Q: What does LDA give for monoclinic InAuRb$_{2}$Br$_{4}$ in P2/m?
A: The electron effective mass m* is 1.21 m0.

Task: estimate the r2SCAN result for tetragonal Al$_{3}$Ni$_{8}$B in P422 (remark: without LO-TO splitting).
Answer: ω$_{max}$(Γ) 597 cm^-1